Calculated properties

compound  symmetry  theory  result
C₁₂H₂₀Ca₂CuN₆O₂₂  P1̄  r2SCAN+rVV10  site-resolved magnetic moment (Cu) 0.68 μB
Fe₂Co₁₃  P1̄  r²SCAN  site-resolved magnetic moment (Fe) 2.91 μB
Ni₂Pd  I4/mmm  r²SCAN  site-resolved magnetic moment (Ni) 0.88 μB; site-resolved magnetic moment (Pd) 0.25 μB
FeNi₉Ga₂  P4/mmm  r²SCAN  site-resolved magnetic moment (Fe) 3.19 μB; site-resolved magnetic moment (Ga) -0.03 μB
La₁₂ZrIn₃  P4/mmm  r²SCAN  site-resolved magnetic moment (Zr) -0.06 μB
MnFe3Pd12  P4/mmm  r²SCAN  site-resolved magnetic moment (Mn) 4.15 μB
Rb₂PuBr₄  C2/m  r2SCAN+rVV10  site-resolved magnetic moment (Pu) 5.46 μB
PdIr₂F₉  P321  r²SCAN  site-resolved magnetic moment (Pd) 1.33 μB; site-resolved magnetic moment (Ir) 0.31 μB
Na₄Ni₃MnO₈  C2/m  r2SCAN+U  site-resolved magnetic moment (Mn) 2.67 μB
CsCeSeF2  Cmcm  r2SCAN+rVV10  site-resolved magnetic moment (Ce) 0.92 μB
K3CeSb2O6  P-3m1  r2SCAN+U  site-resolved magnetic moment (Ce) 0.94 μB
Cs₂MgPuBr₆  Fm3̄m  r2SCAN+rVV10  site-resolved magnetic moment (Pu) 5.52 μB
YSc₄Mg  P4/mmm  r²SCAN  site-resolved magnetic moment (Y) -0.48 μB
Ta₂Co₂RuIrZn₂  P4̄m2  r²SCAN  site-resolved magnetic moment (Ru) -0.20 μB; site-resolved magnetic moment (Ir) 0.13 μB
ZnSnVF₆  P3̄1c  r2SCAN+U  site-resolved magnetic moment (V) 2.28 μB
FrK₂CrO₄  I4̄2m  r2SCAN+U  site-resolved magnetic moment (Cr) 0.78 μB
PaUS₄  I4₁/amd  r²SCAN  site-resolved magnetic moment (Pa) 0.47 μB; site-resolved magnetic moment (U) 2.36 μB; site-resolved magnetic moment (S) -0.05 μB
CsFePO₄·6H₂O  Imm2  r2SCAN+U  site-resolved magnetic moment (Fe) 3.51 μB
NiPtCm₂O₆  P2₁/c  r2SCAN+U  site-resolved magnetic moment (Ni) 1.67 μB; site-resolved magnetic moment (Pt) 0.05 μB
Mo₃MnB₃  Cmcm  r²SCAN  site-resolved magnetic moment (Mn) 2.08 μB
Mn3OF8  Cc  r2SCAN+U  site-resolved magnetic moment (O) -0.07 μB
BaGdCl₅  C2/c  r2SCAN+rVV10  site-resolved magnetic moment (Gd) 6.96 μB
Cu2MgAlSe4  I-42m  r²SCAN  site-resolved magnetic moment (Cu) 0.15 μB; site-resolved magnetic moment (Se) 0.04 μB
CaY₂  I4/mmm  r²SCAN  site-resolved magnetic moment (Ca) -0.05 μB; site-resolved magnetic moment (Y) 0.23 μB